DFT results

CaAuZn2Ge (I4mm)
functional: PET-OMat-S (machine-learned potential)
mean atomic volume: 19.9 Å^3/atom